{"formula": "Zr10AlGaSn6", "sg": "P-31m", "xc": "PET-MAD-S 1.6 (machine-learned potential)", "energy of mixing from Zr5AlSn3 and Zr5GaSn3 in the P63/mcm structure [meV/atom]": 1.203}